Simulation summary

At the LAK on r²SCAN geometries level, a Ga atom (bonded to 4 O at 1.85 to 1.91 Å) in amorphous ternary oxide containing indium and gallium in a mole ratio of 1 to 5 (defect-free, melt-quenched sample 8) (remark: such values missed their lab check; a learned potential made the glass) shows a ⁷¹Ga quadrupolar coupling constant C_Q of 20.4 MHz.
According to DFT (r2SCAN), a Ga atom (bonded to 4 O; 3.85 Å from the defect) at an O vacancy (charge +2; the missing O was bonded to 3 Ga; nearest metals Ga at 1.7 Å, Ga at 2.4 Å, Ga at 2.7 Å, Ga at 2.9 Å and Ga at 3.2 Å) in amorphous Ga-Zn oxide (Ga:Zn = 5:1) (remark: such values missed their lab check; a learned potential made the glass) has a ⁷¹Ga quadrupolar coupling constant C_Q of 25.5 MHz and an asymmetry parameter η of the electric field gradient tensor of 0.45.
According to HSE06 on r²SCAN geometries, a Ga atom (bonded to 4 O; 2.86 Å from the defect) at interstitial H (charge +1; as a hydroxyl; nearest metals Ga at 2.3 Å, Ga at 2.5 Å, Ga at 2.5 Å, Ga at 2.9 Å and Zn at 3.0 Å) in amorphous In-Ga-Zn oxide (In:Ga:Zn = 2:3:1) (remark: such values missed their lab check; a learned potential made the glass; includes a lasting rearrangement of the glass) has a ⁷¹Ga quadrupolar coupling constant C_Q of -25.8 MHz.
At the DFT (r2SCAN) level, a Ga atom (bonded to 4 O; 3.57 Å from the defect) at interstitial H (charge -1; as H on metal; nearest metals Ga at 1.6 Å, Ga at 2.5 Å, Ga at 2.9 Å, Ga at 3.0 Å and Ga at 3.2 Å) in amorphous ternary oxide containing gallium and zinc in a mole ratio of 2 to 1 (remark: such values missed their lab check; a learned potential made the glass; usually not the lowest form at this charge) shows a ⁷¹Ga quadrupolar coupling constant C_Q of -17.0 MHz and an asymmetry parameter η of the electric field gradient tensor of 0.43.